Calculations on Ni(OH)Cl (R3m) with r2SCAN+U+rVV10 yield a theoretical band gap of 3.34 eV.

With r2SCAN, we obtain for SrAu(SeO3)2 (C2/c) a theoretical band gap of 1.06 eV.

Calculations on InCrBr2F (P4/mmm) with HSE06 yield a theoretical band gap of 0.97 eV.

Calculations on Ag2GeTe3 (Imm2) with HSE06 yield a theoretical band gap of 0.00 eV. Experimentally, Ag2GeTe3 (phase not stated) has a band gap of 0.25 eV (thermal gap, transport).